Calculated properties

| Formula | Functional | Smallest vertical gap relative to the band gap Eg, both from DD-r2SCANH [eV] |
|---|---|---|
| zircon-type HfSiO4 | DD-r²SCANH with spin-orbit coupling | 0.40 |